BeAg2Br4 [I-42m] was studied in M06-SX, where its calculated minimum direct band gap equals 3.888 eV.
LiYPtSi [F-43m] was studied in r2SCAN, where its formation energy from the elements equals -0.9 eV per atom.
BaW2S6 [C2/m] was studied in HISS+SOC (remark: doubtful), where its electron band mass equals 0.74 m0.
Within AM05, Bi5SbWO12 [P1] (+3% (010) biaxial strain) is found to have a calculated band gap Eg of 2.3 eV.